{"compound": "BaZrTe3 (barium zirconium telluride)", "space_group": "Pnma", "method": "r2SCAN", "theoretical density [g/cm³]": 5.91, "energy relative to competing phases [meV/atom]": 11, "cohesive energy per atom [eV per atom]": 4.38}